DFT results

Formula  Symmetry  Theory  Bandgap (r2SCAN, SOC included) [eV]  observed
antiperovskite Sr3PN  Pm-3m  r2SCAN+SOC  0.79  -
Cs2TiO3  Cmcm  r2SCAN+SOC  3.97  -
Li4Ba3Si2N6  C2/m  r2SCAN+SOC  2.02  -
Rb2PtAs2S6  P-3  r2SCAN+SOC  1.02  -
Ba2PbSi2O6(SO4)  Pnma  r2SCAN+SOC  4.28  -
C13H15NO4Zn  P-1  r2SCAN+SOC  2.42  -
RbKMgH4  Cmcm  r2SCAN+SOC  3.89  -
AgBeAsO4  I-4  r2SCAN+SOC  2.16  -
Y3Ag4AlS8  C2/m  r2SCAN+SOC  1.04  -
ZrGeTe3Se  Cmc2_1  r2SCAN+SOC  0.57  -
Sr2HgO2At2  C2/m  r2SCAN+SOC  1.84  -
Ra3Ir2H12  P-3m1  r2SCAN+SOC  3.19  -
K2NaOCl  Amm2  r2SCAN+SOC  1.85  -
ZnTa2O6  C2/m  r2SCAN+SOC  4.41  ZnTa2O6 (Pbcn): band gap = 4.36 eV
LaAuO2  R-3m  r2SCAN+SOC  2.58  -
C2H6N4S  C2/c  r2SCAN+SOC  3.40  -
K2ZnSnBr6  R3  r2SCAN+SOC  2.93  -
Ag3Sb3O6(PO4)2  P21/c  r2SCAN+SOC  1.15  -
C15H18O5S2  Cc  r2SCAN+SOC  3.79  -
BaHfF6  Fm-3m  r2SCAN+SOC  7.93  -
C11H15N3O7  P-1  r2SCAN+SOC  2.38  -
KAgBeCl4  P2_1/m  r2SCAN+SOC  4.09  -
α-NaOH  Cmcm  r2SCAN+SOC  3.79  -
C11H18O4  P-1  r2SCAN+SOC  5.26  -
C6H6O2S  P2_1/c  r2SCAN+SOC  2.30  -
NaGaTeO5  C2/c  r2SCAN+SOC  2.59  -
B5H11  P2_1/c  r2SCAN+SOC  4.97  -
Cs2SrCaAs2  P-4m2  r2SCAN+SOC  1.73  -
Y2SiCl2  P-3m1  r2SCAN+SOC  0.08  -
CsLaMgTe3  Cmcm  r2SCAN+SOC  2.02  -
Ca3P2S8  P-3m1  r2SCAN+SOC  1.75  -
AgBi3O6  P21/c  r2SCAN+SOC  1.25  -